## ZnAlSbTe (Pmc21)
r²SCAN+rVV10 results
magnetic moment: 0.00 μB per atom

## tetragonal Ba3MnAsF5 (P4/nmm, no. 129)
r²SCAN+U results
magnetic moment: 0.00 μB per atom

## CsLiBe2As2 (P-3m1)
DFT-r2SCAN results
magnetic moment: 0.00 μB per atom

## trigonal La2EuMg3 (P-3m1, no. 164)
DFT-r2SCAN results
magnetic moment: 0.00 μB per atom

## triclinic LiCo2CrO4 (P-1, no. 2)
r²SCAN+U results
magnetic moment: 1.12 μB per atom

## Cd2Co3O8 (P-1)
r²SCAN+U results
remark: the magnetic order is undecided
magnetic moment: 0.08 μB per atom

## Y2U2S3 (R-3m)
DFT-HSE06 results
magnetic moment: 0.00 μB per atom

## Fe3Co4Si (Im-3m)
DFT-r2SCAN results
magnetic moment: 1.95 μB per atom